First-principles data

Crystal  System  Functional  Result
the gas-phase protolysis Zn(C2H5)(OH) + H2O → Zn(OH)2 + C2H6  -  ωB97X-D3(BJ)  Zn-C distance (reacting bond in the first reactant) 1.94 Å; Zn-C Mayer bond order (reacting bond in the first reactant) 1.04; Hirshfeld charge on the Zn in the first reactant 0.53 e; H-O distance (reacting bond in the second reactant) 0.96 Å; H-O Mayer bond order (reacting bond in the second reactant) 1.00
transition state for the gas-phase ligand-exchange reaction Rh(CH2CHCH2)3 + Zn(C2H5)2 → Rh(CH2CHCH2)2(C2H5) + Zn(CH2CHCH2)(C2H5)  on the singlet potential energy surface  ωB97X-D3(BJ)  Zn-C distance (forming bond) 2.44 Å; Zn-C Mayer bond order (forming bond) 0.24